Simulation summary

r2SCAN+rVV10 predicts that the etch step *MoOF2 + *F → MoOF3(g) (the Mo is an adatom, and takes F from the terrace) on Mo(110) with 8.0 F per nm² on its terrace (1.12 nm² cell) (remark: not checked against measurements; a structure isn't fully relaxed) has a reaction energy (to the adsorbed products, before desorption) of 0.29 eV and a reaction energy (to the adsorbed product in its lowest form found) of -0.11 eV. optB88-vdW//rev-vdW-DF2 gives the formation of 2 O* from surface-bound O2 on the (0001) facet of Ru with 1.9 Cp rings per nm² already adsorbed (1.59 nm² surface supercell) (remark: not checked against measurements; an adsorbed state may be short-lived) a reaction energy (each species adsorbed separately) of -3.59 eV.